B2 CoBe, treated as non-magnetic | r2SCAN | bulk modulus K: 216 GPa
TaReGe in Ima2, orthorhombic | r2SCAN | magnetic moment per atom: 0.00 Bohr magnetons per atom
Li2Zn3Al3 in F-43m | HSE06 | theoretical band gap Eg: 0.00 eV
LuHS in P-6m2, hexagonal | r2SCAN | magnetic moment per atom: 0.00 Bohr magnetons per atom
LaRhIn in P-62m | r2SCAN | calculated density: 8.49 g/cm3 | E_compound − E_competing phases: 14 meV atom⁻¹ | cohesive energy (E_coh): 4.73 eV/atom | Fermi-level density of states: 0.78 per eV per atom
CsKSe in P4/nmm, tetragonal | PBE | calculated density: 3.11 g/cm3 | E_compound − E_competing phases: 13 meV atom⁻¹ | cohesive energy (E_coh): 2.49 eV/atom
Al3PSe3 in Pc, monoclinic | r2SCAN | r2SCAN electronic dielectric constant: 5.96
Sc2GaAs in Cmcm, orthorhombic | r2SCAN | volume: 20.4 A^3/atom
SnBiAsTe in R-3m | r²SCAN+rVV10 | calculated density: 7.64 g/cm3 | E_compound − E_competing phases: 24 meV atom⁻¹ | cohesive energy (E_coh): 3.03 eV/atom | Fermi-level density of states: 0.03 per eV per atom
CaFeAs in Pnma, orthorhombic | r2SCAN | volume: 19.7 A^3/atom
LiW2BO8 in Pc, monoclinic | r2SCAN | E_compound − E_competing phases: 31 meV atom⁻¹
VPt in Pm-3m | PBE | calculated density: 13.39 g/cm3 | cohesive energy (E_coh): 5.69 eV/atom | Fermi-level density of states: 1.84 per eV per atom
MnFeCo4Si2 in P4/mmm, tetragonal | PBE | calculated density: 7.48 g/cm3 | E_compound − E_competing phases: -5 meV atom⁻¹ | cohesive energy (E_coh): 5.15 eV/atom | Fermi-level density of states: 0.25 per eV per atom
Ta2AlC MAX phase | r2SCAN | magnetic moment per atom: 0.00 Bohr magnetons per atom
TlBa2TaO6 in Fm-3m, compare: mixture | BEEF-vdW against the same mixture | BEEF-vdW energy relative to the mixture of competing phases: -8 meV atom⁻¹
KV3O5 in P21, monoclinic | r²SCAN+U | volume: 12.0 A^3/atom
MgZnTiO4 in P4322, tetragonal | r2SCAN | calculated density: 4.49 g/cm3 | E_compound − E_competing phases: -8 meV atom⁻¹ | cohesive energy (E_coh): 5.54 eV/atom
CsLi2AsS4 in I-42m, tetragonal | HSE06 | theoretical band gap Eg: 2.97 eV
Li2ReO3 in C2/c, monoclinic | r²SCAN linear response, Monte Carlo | antiferromagnetic ordering temperature T_N from linear-response exchange parameters: 561 K
BiSb in R3m, rhombohedral | r²SCAN+D4 | calculated density: 8.21 g/cm3 | E_compound − E_competing phases: -9 meV atom⁻¹; vs measured: BiSb (R-3m): density = 8.392 g/cm³ (284.15 K, specific gravity of Bi-Sb alloy)
KCuBr4 in P21/c, monoclinic | r²SCAN+rVV10 | heat of formation: -0.83 eV/atom
LiSc2Mg3Pt2 in P-4m2, tetragonal | r2SCAN | heat of formation: -0.68 eV/atom
ThRu3B2 in P6/mmm, hexagonal, treated as non-magnetic | r2SCAN | elastic shear modulus: 110 GPa | modulus of elasticity: 286 GPa
Mg7Fe4O8(OH)10 in Cm, monoclinic | r²SCAN+rVV10 | calculated density: 3.40 g/cm3 | E_compound − E_competing phases: 37 meV atom⁻¹ | cohesive energy (E_coh): 4.69 eV/atom
LaBe13 in Fm-3c, cubic | r²SCAN+rVV10 | calculated density: 3.02 g/cm3 | E_compound − E_competing phases: -81 meV atom⁻¹ | cohesive energy (E_coh): 4.05 eV/atom | Fermi-level density of states: 0.19 per eV per atom; vs measured: density = 2.98 g/cm³ (X-ray density)
Li3CuWO5 in P-1, triclinic | r2SCAN | magnetic moment per atom: 0.00 Bohr magnetons per atom
GdPdPb in P-62m, hexagonal | r2SCAN | bulk modulus K: 90 GPa
CsNaMn4P4 in I4mm, tetragonal | r2SCAN | volume: 23.1 A^3/atom
Li11Pd4 in P-6m2 | r2SCAN | magnetic moment per atom: 0.00 Bohr magnetons per atom
Fe2GaMoO6 in Pna21, orthorhombic | r²SCAN+U | theoretical band gap Eg: 1.78 eV
RbScO2 in R-3m, rhombohedral | derived from G0W0 with the Bethe-Salpeter equation (from r²SCAN) | theoretical distance of the optical gap E_opt from 5.2 eV: 0.05 eV
TiBe2 in P6/mmm, hexagonal | r2SCAN | volume: 11.4 A^3/atom